First-principles data

TiMn4Sn (F-43m)
functional: r2SCAN
remark: doubtful
density of electronic states g(E) within roughly 0.4 eV on either side of the Fermi level: 1.001 states/eV per atom
spin polarisation near the Fermi level: 34.73 %
highest spin magnetic moment among all atomic sites: 1.353 μ_B

Ca-Ag-Zn compound Ca2Ag6Zn (P-3m1), Ni_Ag defect, 1/18 substitution
functional: r2SCAN
energy of substitution: 0.56 eV

Hf-Rh-Zn compound HfRh2Zn (Fm-3m), neutral Vac_Zn defect, 32-atom host supercell, chemical potentials taken from the elemental phases
functional: GAM
remark: doubtful: it includes the strain energy of another functional's geometry
formation energy: 3.21 eV

Nb2Sb12Te21 (R-3), far pair
functional: PBEsol+DMFT
largest persistent d-electron local moment in the paramagnet: 1.765 μ_B
largest instantaneous d-shell magnetic moment: 2.349 μ_B